Computed values

crystal  system  method  remark  result
gallium zinc oxide (amorphous, 1 Ga per 1 Zn)  Ga atom (bonded to 4 O; 3.15 Å from the defect) at an O vacancy (charge +2; the missing O was bonded to 2 Ga and 1 Zn; nearest metals Ga at 2.7 Å, Ga at 3.2 Å, Ga at 3.3 Å, Zn at 3.4 Å and Ga at 3.5 Å)  HSE06 on r²SCAN geometries  such values missed their lab check; a learned potential made the glass; includes a lasting rearrangement of the glass  ⁷¹Ga QCC (C_Q) 29.6 MHz
indium gallium oxide (amorphous, 1 In per 2 Ga)  Ga atom (neighbours O at 1.83, 1.88 and 1.91 Å; H at 1.52 Å; nearest metal Ga at 3.09 Å; 1.52 Å from the defect) at interstitial H (charge -1; as H on metal; nearest metals Ga at 1.5 Å, Ga at 2.8 Å, Ga at 3.0 Å, Ga at 3.3 Å and In at 3.4 Å)  r2SCAN meta-GGA  such values missed their lab check; a learned potential made the glass; usually not the lowest form at this charge  ⁷¹Ga QCC (C_Q) -35.4 MHz; electric-field-gradient (EFG) asymmetry η 0.55
In-Ga-Zn oxide (amorphous, 1:4:1 metal atomic ratio)  Ga atom (bonded to 5 O; 2.55 Å from the defect) at interstitial H (charge -1; as a hydroxyl; nearest metals Ga at 2.3 Å, Ga at 2.5 Å, Ga at 2.5 Å, Ga at 2.6 Å and Ga at 2.7 Å)  LAK on r²SCAN geometries  such values missed their lab check; a learned potential made the glass; it may ionize in a larger cell; metals trap two of the electrons, and in HSE06 such forms are almost never as stable as charge +1  ⁷¹Ga QCC (C_Q) -10.7 MHz
indium gallium oxide (amorphous, 1 In per 5 Ga)  Ga atom (bonded to 4 O; 2.74 Å from the defect) at an O vacancy holding one H (charge +1; as H on metal; the missing O was bonded to 1 In and 2 Ga; nearest metals Ga at 1.7 Å, In at 2.2 Å, Ga at 2.8 Å, Ga at 3.0 Å and Ga at 3.3 Å)  HSE06 on r²SCAN geometries  such values missed their lab check; a learned potential made the glass; includes a lasting rearrangement of the glass  ⁷¹Ga QCC (C_Q) 25.4 MHz
Ga₂O₃ in the amorphous state  Ga atom (bonded to 4 O; 3.20 Å from the defect) at an O vacancy (charge +2; the missing O was bonded to 3 Ga; nearest metals Ga at 1.9 Å, Ga at 2.2 Å, Ga at 2.9 Å, Ga at 3.0 Å and Ga at 3.2 Å)  r2SCAN meta-GGA  such values missed their lab check; a learned potential made the glass; includes a lasting rearrangement of the glass  ⁷¹Ga QCC (C_Q) 20.7 MHz; electric-field-gradient (EFG) asymmetry η 0.43
amorphous In-Ga-Zn oxide (In:Ga:Zn = 3:2:1)  Ga atom (bonded to 4 O and 1 H; to 6 O without the defect; 1.77 Å from the defect) at an O vacancy holding one H (charge -1; as H on metal; the missing O was bonded to 1 In, 2 Ga and 1 Zn; nearest metals Ga at 1.8 Å, In at 1.9 Å, Ga at 2.3 Å, Zn at 2.3 Å and Ga at 3.5 Å)  LAK on r²SCAN geometries  such values missed their lab check; a learned potential made the glass; metals trap two of the electrons, and in HSE06 such forms are almost never as stable as charge +1; the sign means little, as η is near 1  ⁷¹Ga QCC (C_Q) -11.5 MHz
gallium zinc oxide (amorphous, 2 Ga per 1 Zn)  Ga atom (bonded to 4 O; 3.71 Å from the defect) at interstitial H (charge -1; as H on metal; nearest metals Ga at 1.6 Å, Zn at 2.1 Å, Zn at 2.8 Å, Ga at 2.9 Å and Zn at 3.5 Å)  HSE06 on r²SCAN geometries  such values missed their lab check; a learned potential made the glass; usually not the lowest form at this charge; includes a lasting rearrangement of the glass  ⁷¹Ga QCC (C_Q) 20.2 MHz
gallium zinc oxide (amorphous, 5 Ga per 1 Zn)  Ga atom (bonded to 4 O at 1.81 to 1.90 Å) (the lower in coupling of 2 such), defect-free quenched configuration #7  r2SCAN meta-GGA  such values missed their lab check; a learned potential made the glass  ⁷¹Ga QCC (C_Q) -17.1 MHz; electric-field-gradient (EFG) asymmetry η 0.85
In-Ga-Zn oxide (amorphous, 1:2:1 metal atomic ratio)  Ga atom (bonded to 4 O; 2.97 Å from the defect) at an O vacancy (charge 0; the missing O was bonded to 2 Ga and 1 Zn; nearest metals Ga at 1.6 Å, Ga at 1.9 Å, Zn at 2.6 Å, Ga at 3.0 Å and Ga at 3.1 Å)  LAK on r²SCAN geometries  such values missed their lab check; a learned potential made the glass; the sign means little, as η is near 1  ⁷¹Ga QCC (C_Q) 9.2 MHz
gallium zinc oxide (amorphous, 1 Ga per 2 Zn)  Ga atom (bonded to 4 O at 1.80 to 1.92 Å), defect-free quenched configuration #3  HSE06 on r²SCAN geometries  such values missed their lab check; a learned potential made the glass  ⁷¹Ga QCC (C_Q) 19.4 MHz
In-Ga-Zn oxide (amorphous, 1:1:2 metal atomic ratio)  Ga atom (neighbours O at 1.85, 1.85 and 1.85 Å; H at 1.62 Å; nearest metal In at 2.98 Å; 1.62 Å from the defect) at an O vacancy holding one H (charge +1; as H on metal; the missing O was bonded to 2 Ga and 1 Zn; nearest metals Ga at 1.7 Å, Zn at 2.1 Å, Ga at 2.4 Å, Zn at 3.5 Å and Zn at 3.6 Å)  HSE06 on r²SCAN geometries  such values missed their lab check; a learned potential made the glass  ⁷¹Ga QCC (C_Q) -11.9 MHz; electric-field-gradient (EFG) asymmetry η 0.64
In-Ga-Zn oxide (amorphous, 1:3:2 metal atomic ratio)  Ga atom (bonded to 4 O at 1.83 to 1.85 Å) (the lower in coupling of 2 such), defect-free quenched configuration #8  r2SCAN meta-GGA  such values missed their lab check; a learned potential made the glass  ⁷¹Ga QCC (C_Q) 11.3 MHz; electric-field-gradient (EFG) asymmetry η 0.15